GGA-PBEsol run on Sr2Zn3Al4Si [P-4m2], neutral Al vacancy (site 1 of 3), 30-atom cell finished: DOS within ~0.4 eV of E_F = 0.375 states/eV per atom
mBEEF run on ZnIr4La2Ge3 [P-4m2], neutral interstitial H (H_i), 30-atom cell, from the pure elements (remark: doubtful: it includes the strain energy of another functional's geometry) finished: formation energy E_f = 0.23 eV
BEEF-vdW run on InRu2Ta [Fm-3m], (110) surface plane, 6.7 Å film (remark: doubtful) finished: DOS within ~0.2 eV of E_F = 0.866 states/eV per atom
DFT-LDA run on Sn2HfS3Se3, Pb on the Sn site (Pb_Sn) (next to 4 S and 2 Se) in a sheet, 16.7% Pb finished: ionization potential (IP) = 6.23 eV
LAK run on Mg6SeSTe4 [Cm] (remark: doubtful: it includes the strain energy of another functional's geometry) finished: formation enthalpy = -1.14 eV atom⁻¹
r²SCAN run on Sr5Ca2 [C2/m], Ba substituting for Ca, 1 in 8 finished: substitution energy E_sub = 0.04 eV
SCAN run on Al4Ga3P7 [R3], neutral Al self-interstitial (Al_i), 28-atom cell, from the pure elements (remark: doubtful: it includes the strain energy of another functional's geometry) finished: formation energy E_f = 4.38 eV
BEEF-vdW run on β-W-type InNb3, Hf on the Nb site (Hf_Nb), 1 in 24 (remark: doubtful: it includes the strain energy of another functional's geometry) finished: substitution energy E_sub = -0.13 eV
HSE run on YLuO4, film, in (010) orientation,, about 7 Å thick (on the ordered crystal's own axes) finished: theoretical band gap = 4.02 eV
PET-OMAD-S (machine-learned potential) run on Ca2CdAsSb [Cmc21] finished: formation enthalpy = -0.89 eV atom⁻¹
r²SCAN run on CrPt3 [I4/mmm], Ni substituting for Pt (site 1 of 2), 1 in 24 (remark: doubtful) finished: a = 3.875 Å, c lattice constant = 7.827 Å, doped-site bond distance d_avg, averaged over the 12 nearest neighbours = 2.710 Å, ΔV/V (per-atom volumes) = -0.868 %
HSEsol run on ZrSb [Cmcm] finished: DOS within ~0.4 eV of E_F = 0.467 states/eV per atom